DFT results

formula & system & theory & remark & result \\
\hline
non-crystalline HfAl$_2$O$_5$ & one H2 molecule & r2SCAN+rVV10 & not checked against measurements; a learned potential made the glass; for the intact gas, which may also react with the glass & median lowest-site insertion energy E$_{ins}$ (5 cells, free-gas reference, negative = bound) 0.24 eV; dissolution energy at the most favorable site including zero-point energy (referenced to the free gas, negative for binding, median across 5 cells) 0.42 eV \\
amorphous ZnSnO3 & one H2O molecule & r2SCAN+rVV10 & not checked against measurements; a learned potential made the glass; for the intact gas, which may also react with the glass; in some cells the energy may include a settling of the glass, or a lower site may be missing & median lowest-site insertion energy E$_{ins}$ (3 cells, free-gas reference, negative = bound) -0.59 eV; dissolution energy at the most favorable site including zero-point energy (referenced to the free gas, negative for binding, median across 3 cells) -0.46 eV \\
amorphous Si$_{30}$B$_8$O$_{72}$ (borosilicate glass, 4 B : 15 Si) & one NH3 molecule & r2SCAN on r2SCAN+rVV10 geometries & not checked against measurements; the glass is a bond-switching model & median lowest-site insertion energy E$_{ins}$ (5 cells, free-gas reference, negative = bound) -0.83 eV \\
non-crystalline GeSe & one He atom & rev-vdW-DF2 on r2SCAN+rVV10 geometries & not checked against measurements; a learned potential made the glass & median lowest-site insertion energy E$_{ins}$ (5 cells, free-gas reference, negative = bound) 0.07 eV \\
silicon-rich amorphous SiN:H network in which H makes up 13% of the atoms (Si$_{52}$N$_{56}$H$_{16}$ cell) & one Ar atom & PBE0-D3(BJ) on r2SCAN+rVV10 geometries & not checked against measurements; the glass is a bond-switching model & median lowest-site insertion energy E$_{ins}$ (5 cells, free-gas reference, negative = bound) -0.02 eV \\
amorphous MgSiO3 & one triplet O2 molecule & r2SCAN+rVV10 & not checked against measurements; a learned potential made the glass; the search can miss sites where the gas takes an electron or reacts & median lowest-site insertion energy E$_{ins}$ (5 cells, free-gas reference, negative = bound) -0.01 eV; dissolution energy at the most favorable site including zero-point energy (referenced to the free gas, negative for binding, median across 5 cells) 0.04 eV \\
organosilicate glass (SiCOH) with one methyl group to each Si (modelled as Si22C22O33H66) & one NO molecule & r2SCAN+rVV10 & not checked against measurements; the glass is a bond-switching model; the search can miss sites where the gas takes an electron or reacts & median lowest-site insertion energy E$_{ins}$ (5 cells, free-gas reference, negative = bound) -0.28 eV; dissolution energy at the most favorable site including zero-point energy (referenced to the free gas, negative for binding, median across 5 cells) -0.26 eV \\
amorphous Ta2O5 & one triplet O2 molecule & PBE0-D3(BJ) on r2SCAN+rVV10 geometries & not checked against measurements; a learned potential made the glass; the search can miss sites where the gas takes an electron or reacts & median lowest-site insertion energy E$_{ins}$ (5 cells, free-gas reference, negative = bound) 0.20 eV \\
non-crystalline HfO$_2$ & one triplet O2 molecule & r2SCAN+rVV10 & not checked against measurements; a learned potential made the glass; the search can miss sites where the gas takes an electron or reacts; in some cells the gas is partly an ion, which semilocal DFT favours, or some of the gas's spin passes to the glass & median lowest-site insertion energy E$_{ins}$ (5 cells, free-gas reference, negative = bound) 1.04 eV; dissolution energy at the most favorable site including zero-point energy (referenced to the free gas, negative for binding, median across 5 cells) 1.10 eV \\